First-principles data

cubic Ba₄NaB₃N₆ in #229 was studied in r²SCAN, where its dominant Raman mode frequency equals 1039 cm-1, its integrated intensity of the strongest Raman line as a percentage of the total equals 61, its scattering efficiency of the strongest Raman line equals 140 ×10⁻⁹ per cm per sr, its combined scattering efficiency of all Raman-active modes equals 230 ×10⁻⁹ per cm per sr and its ⟨ε∞⟩ equals 4.04.